Simulation summary

| crystal | symmetry | system | method | remark | axial ⁹¹Zr hyperfine coupling b (A∥ = a + 2b) [MHz] |
|---|---|---|---|---|---|
| monoclinic zirconia | P2_1/c | substitutional Ir on the Zr site (IrZr), charge -2, spin 1/2, about C1 symmetry, nucleus: Zr with 7 O at 2.05 to 2.34 Å, 3.63 Å from the atom with the most spin | hybrid DFT (HSE06) | hardly checked against measurements for such a metal; this charge is never the stable one; the isotropic part lacks core polarization | -1.39 |
| ordered Hf0.5Zr0.5O2 | Pc | substitutional W on the Hf site paired with substitutional C on the O site (WHf–CO), polar orthorhombic phase, Hf and Zr in alternate (001) planes, charge +1, spin 1/2, on the O site with 2 Hf and 1 Zr at a mean 2.11 Å, about C1 symmetry, nucleus: Zr with 6 O at 2.03 to 2.26 Å and 1 C at 2.36 Å, 2.36 Å from the atom with the most spin | hybrid DFT (HSE06) | hardly checked against measurements for such a metal; this charge is never the stable one; the isotropic part lacks core polarization | -0.53 |